## bare W(110) slab, reaction HfCp(NMe2)3 → C11H22HfN3* + H* (by C-H scission; HfCp(NMe2)3 = (cyclopentadienyl)tris(dimethylamido)hafnium) at a full inhibitor layer of benzenethiol (bound by PhSH → C6H5* + S* + ½ H2; 2.0 per nm²), 1.48 nm² cell
optB88-vdW//r²SCAN+rVV10 results
remark: not checked against measurements
transition-state energy referenced to the reactants at infinite separation: -0.31 eV
activation barrier from the adsorbed state: 0.85 eV
change in transition-state energy due to the inhibitor (inhibited − uninhibited, most favorable site on each): 2.21 eV

## amorphous Si3N4 with 4.3 NH2 and 4.3 NH per nm², reaction Ru(dmbd)(CO)3 → RuC9H10O3(NH2)* (in which the surface's Si-N bond parts, with what it took from the surface in brackets; Ru(dmbd)(CO)3 = tricarbonyl(2,3-dimethylbutadiene)ruthenium) at a full inhibitor layer of butanal (bound by butanal → C4H8O*; 0.9 per nm²), 1.16 nm² cell
rev-vdW-DF2//r²SCAN+rVV10 results
remark: not checked against measurements; its edge-sharing tetrahedra may be unusually reactive; one patch of a glass that a learned potential made; the slab has a lower form
transition-state energy referenced to the reactants at infinite separation: 0.60 eV
activation barrier from the adsorbed state: 1.30 eV
change in transition-state energy due to the inhibitor (inhibited − uninhibited, most favorable site on each): -0.40 eV
reaction energy before product desorption, relative to the separated reactants: 0.14 eV

## bare Ru(0001) slab, reaction Ru(tmm)(CO)3 → C7H5O3Ru* + H* (by C-H scission; Ru(tmm)(CO)3 = tricarbonyl(trimethylenemethane)ruthenium) at a full inhibitor layer of butylphosphonic acid (bound by BuPO3H2 → PC4H10O3* + ½ H2; 5.7 per nm²), less one molecule per cell,, 1.57 nm² cell
optB88-vdW//r²SCAN+rVV10 results
remark: not checked against measurements; the reference layer relaxed to a lower form; the top may be a constrained point on the way into the layer
transition-state energy referenced to the reactants at infinite separation: 1.73 eV
change in transition-state energy due to the inhibitor (inhibited − uninhibited, most favorable site on each): 4.45 eV

## a-SiO2 (4.1 OH/nm²), reaction O-[C3H9Si]* + AlCl3 → O-AlCl2* + [C3H9Si]Cl at a full inhibitor layer of (dimethylamino)trimethylsilane (bound by SiMe3(NMe2) + H* → SiC3H9* + C2H7N; 2.8 per nm²), less one molecule per cell,, 1.45 nm² cell
rev-vdW-DF2//r²SCAN+rVV10 results
remark: not checked against measurements; one patch of a glass that a learned potential made; the slab has a lower form
transition-state energy referenced to the reactants at infinite separation: 0.24 eV
activation barrier from the adsorbed state: 1.53 eV
reaction energy before product desorption, relative to the separated reactants: -0.43 eV
reaction energy including product desorption, relative to the separated reactants: -0.47 eV

## a-Al2O3 (7.2 OH/nm²), reaction O-H* + MoOCl4 → O-MoOCl3* + HCl at a full inhibitor layer of ethanol (bound by EtOH + OH* → C2H5O* + H2O; 5.4 per nm²), less one molecule per cell,, 1.11 nm² cell
rev-vdW-DF2//r²SCAN+rVV10 results
remark: not checked against measurements; from a constrained structure, not a true saddle; one patch of a glass that a learned potential made; the slab has a lower form
transition-state energy referenced to the reactants at infinite separation: 1.23 eV
activation barrier from the adsorbed state: 2.01 eV
change in transition-state energy due to the inhibitor (inhibited − uninhibited, most favorable site on each): 2.22 eV

## bare Cu(111) slab, reaction HfCp(NMe2)3 → C11H22HfN3* + H* (by C-H scission; HfCp(NMe2)3 = (cyclopentadienyl)tris(dimethylamido)hafnium) at a full inhibitor layer of butyl(dimethylamino)dimethylsilane (bound by SiMe2(nBu)(NMe2) → SiC8H20N* + ½ H2; 1.3 per nm²), less one molecule per cell,, 1.48 nm² cell
r²SCAN+rVV10 results
remark: not checked against measurements
transition-state energy referenced to the reactants at infinite separation: -0.63 eV
activation barrier from the adsorbed state: 0.65 eV
change in transition-state energy due to the inhibitor (inhibited − uninhibited, most favorable site on each): 0.01 eV
reaction energy before product desorption, relative to the separated reactants: -0.85 eV

## a-HfO2 (6.7 OH/nm²), reaction O-H* + HfCp(NMe2)3 → O-Hf(C5H5)(NMe2)2* + HNMe2 (HfCp(NMe2)3 = (cyclopentadienyl)tris(dimethylamido)hafnium) at a full inhibitor layer of butyltrihydroxysilane (bound by Si(nBu)(OH)3 + OH* → SiC4H11O3* + H2O; 4.2 per nm²), 1.19 nm² cell
r²SCAN+rVV10 results
remark: not checked against measurements; from a constrained structure, not a true saddle; one patch of a glass that a learned potential made; the reference layer relaxed to a lower form
transition-state energy referenced to the reactants at infinite separation: 6.27 eV
activation barrier from the adsorbed state: 7.06 eV
change in transition-state energy due to the inhibitor (inhibited − uninhibited, most favorable site on each): 8.00 eV